Calculations on trigonal Ti3Co2Ir (P-3m1) with r²SCAN yield a states at Fermi level with spin-orbit coupling of 0.59 per eV per atom and a cohesive energy with spin-orbit coupling of 5.56 eV/atom.
Calculations on monoclinic FeRuSb6 (C2/m) with r²SCAN+rVV10 yield a states at Fermi level with spin-orbit coupling of 0.19 per eV per atom.
With r²SCAN, we obtain for cubic NiCo2Te4 (Fd-3m) a states at Fermi level with spin-orbit coupling of 0.32 per eV per atom.
With r²SCAN, we obtain for CaTh3N4 (Pm-3m) a states at Fermi level with spin-orbit coupling of 0.23 per eV per atom.
Calculations on orthorhombic ZrAu2Zn (Pmmn) with r²SCAN yield a states at Fermi level with spin-orbit coupling of 0.40 per eV per atom.
Calculations on monoclinic Ba3Ir2Sn4 (C2/m) with r²SCAN yield a states at Fermi level with spin-orbit coupling of 0.53 per eV per atom.
With r²SCAN, we obtain for Hf3Fe2 (P4/mmm) a states at Fermi level with spin-orbit coupling of 0.60 per eV per atom and a cohesive energy with spin-orbit coupling of 5.54 eV/atom.
Calculations on tetragonal La2Pt4ZnAl3 (P-4m2) with r²SCAN yield a states at Fermi level with spin-orbit coupling of 0.70 per eV per atom and a cohesive energy with spin-orbit coupling of 5.15 eV/atom.
Calculations on monoclinic ScHf3Ni4 (Pm) with r²SCAN yield a states at Fermi level with spin-orbit coupling of 0.67 per eV per atom and a cohesive energy with spin-orbit coupling of 5.53 eV/atom.
Calculations on orthorhombic Zr2Pt3Ga5 (Cmc21) with r²SCAN yield a states at Fermi level with spin-orbit coupling of 0.38 per eV per atom.
With r²SCAN, we obtain for tetragonal BaIrIn6 (P4/mmm) a states at Fermi level with spin-orbit coupling of 0.37 per eV per atom.
Calculations on rhombohedral Sc4MgIr3 (R-3m) with r²SCAN yield a states at Fermi level with spin-orbit coupling of 0.30 per eV per atom and a cohesive energy with spin-orbit coupling of 5.51 eV/atom.
Calculations on monoclinic Rh4PdPt8 (C2/m) with r²SCAN yield a states at Fermi level with spin-orbit coupling of 1.34 per eV per atom.
Calculations on tetragonal Sr2Rh3AuBi4 (P-4m2) with r²SCAN+rVV10 yield a states at Fermi level with spin-orbit coupling of 0.61 per eV per atom.
Calculations on ZnRh2Te4 (Fd-3m) with r²SCAN+rVV10 yield a states at Fermi level with spin-orbit coupling of 0.22 per eV per atom.
Calculations on tetragonal HoOs2Si2 (I4/mmm) with r²SCAN yield a states at Fermi level with spin-orbit coupling of 0.52 per eV per atom.
With r²SCAN, we obtain for tetragonal URhGa5 (P4/mmm) a states at Fermi level with spin-orbit coupling of 0.23 per eV per atom.
Calculations on trigonal Zr2Ni3AuAl2 (P3m1) with r²SCAN yield a states at Fermi level with spin-orbit coupling of 0.29 per eV per atom.
With r²SCAN, we obtain for tetragonal CaRhPdSn2 (P4/nmm) a states at Fermi level with spin-orbit coupling of 0.36 per eV per atom.
Calculations on HfCuAl (Amm2) with r²SCAN yield a states at Fermi level with spin-orbit coupling of 0.56 per eV per atom and a cohesive energy with spin-orbit coupling of 4.89 eV/atom.
With r²SCAN, we obtain for monoclinic ordered RhSn0.75Ge0.25 (Pm) a states at Fermi level with spin-orbit coupling of 0.39 per eV per atom.
Calculations on RhPdBi6 (C2/m) with r²SCAN+rVV10 yield a states at Fermi level with spin-orbit coupling of 0.44 per eV per atom.
Calculations on tetragonal ordered LiMg0.5Hg1.5 (P4/mmm) with r²SCAN yield a states at Fermi level with spin-orbit coupling of 0.28 per eV per atom.
Calculations on monoclinic HfTi2Ni4As4 (Pm) with r²SCAN yield a states at Fermi level with spin-orbit coupling of 0.18 per eV per atom.
With r²SCAN, we obtain for AgAu3Zn8 (Fmmm) a states at Fermi level with spin-orbit coupling of 0.31 per eV per atom.
With r²SCAN, we obtain for orthorhombic TlAgHg2F8 (Pmmm) a states at Fermi level with spin-orbit coupling of 0.19 per eV per atom.
Calculations on tetragonal HfTi2Al2 (P4/mbm) with r²SCAN yield a states at Fermi level with spin-orbit coupling of 0.59 per eV per atom and a cohesive energy with spin-orbit coupling of 4.86 eV/atom.
Calculations on hexagonal Nb3Sb2S6 (P63/mcm) with r²SCAN yield a states at Fermi level with spin-orbit coupling of 0.39 per eV per atom.
With r²SCAN+rVV10, we obtain for tetragonal Ba10Sb4O3 (I4/mmm) a states at Fermi level with spin-orbit coupling of 0.42 per eV per atom.
With r²SCAN, we obtain for tetragonal IrPd3Pt12 (P4/mmm) a states at Fermi level with spin-orbit coupling of 1.72 per eV per atom.
Calculations on monoclinic RbTl3Pu2Se6 (C2/m) with r²SCAN+rVV10 yield a states at Fermi level with spin-orbit coupling of 0.62 per eV per atom.
With r²SCAN, we obtain for hexagonal ThRu3B2 (P6/mmm) a states at Fermi level with spin-orbit coupling of 0.64 per eV per atom.